Computed values

At the r²SCAN level, a (111)-oriented surface of Th₂Rh₂O₇ (space group Fd3̄m, No. 227) (remark: may be polar) shows an E_surf of 0.91 J m⁻². According to r²SCAN, Pd₂La (space group P6̄2m, No. 189) has a magnetization M of 0.00 μ_B/atom. According to r²SCAN, a (001)-oriented surface of Mg₂PN₃ (space group Cc, No. 9) (remark: may be polar) has an E_surf of 2.10 J m⁻². According to rev-vdW-DF2, Ge₂As₂Te₅ (space group P3̄m1, No. 164) has a volume of 27.5 Å3/atom.